First-principles data

formula & symmetry & case & method & result \\
\hline
cubic Y$_{6}$ZrS$_{8}$ & Fm-3m, No. 225 & - & DFT-HSE06 & maximum magnitude of the atomic-sphere moment μ(Zr) 0.60 μ_B \\
ScSnO2 & R-3m & - & DFT-r2SCAN & average partial charge on scandium by Bader partitioning 2.08 e; average partial charge on tin by Bader partitioning 0.68 e; average partial charge on oxygen by Bader partitioning -1.38 e \\
Ca2Co2Rh3B4 & Fmmm & - & DFT-r2SCAN & interband imaginary permittivity ε″ at 3 eV 11; interband imaginary permittivity ε″ at 5 eV 6.2 \\
Fr3AuSn4 & Pmmn & 119Sn Mössbauer spectrum & DFT-r2SCAN & average isomer shift relative to CaSnO$_{3}$ or SnO$_{2}$ 2.32 mm/s \\
tetragonal Ti$_{2}$W$_{2}$Mn & I4/mmm, No. 139 & - & DFT-r2SCAN & absorption cross section per particle volume (C$_{abs}$/V) for a small sphere immersed in water, 400 to 700 nm 12 μm²/μm³; absorption cross section per particle volume (C$_{abs}$/V) for a small sphere immersed in water, 700 to 1350 nm 5.0 μm²/μm³ \\
monoclinic Ca$_{2}$Pd$_{6}$Te & C2/m, No. 12 & - & DFT-r2SCAN & width of the hyperbolic region 0.00 eV; interband ε$_{2}$ averaged over 800–2500 nm 29 \\
monoclinic La$_{2}$Mg$_{3}$Pd$_{2}$Al & Cm, No. 8 & - & DFT-r2SCAN & D(E$_{F}$) 0.47 per eV per atom \\
La₃AgN & Cmcm, no. 63 & - & r²SCAN+rVV10 & formation energy per atom -0.74 eV atom⁻¹ \\